Calculated properties

| Formula | Symmetry | Case | Theory | Remark | Result |
|---|---|---|---|---|---|
| Co6 Ga5 Ge1 | Cmmm | - | r2SCAN | doubtful | mean atomic volume 11.6 Å³ per atom |
| ordered Cd₀.₅Zn₀.₅S₀.₈₇₅Te₀.₁₂₅ | Pm | Li dopant on a Zn site (site 1 of 4), 1 in 8 | r²SCAN+D3(BJ)+SOC | doubtful: it includes the strain energy of another functional's geometry | energy of substitution -0.22 eV |